First-principles data

HSE06 (partly with r2SCAN force constants) + T-matrix and Boltzmann transport gives a N_O center in indium gallium zinc oxide (ZnInGaO4) (R3m, no. 160) (ordered structure, O site coordinated by 3 Ga and 1 Zn, neutral charge state, 1 unpaired electron, defect concentration 1×10²⁰ cm⁻³) (remark: the same calculation in r2SCAN missed its lab check; leaves out scattering by the defect's spin or reorientation; the real, disordered material conducts heat much less well) a mean phonon-defect scattering rate (2 THz) of 0.52 ns⁻¹.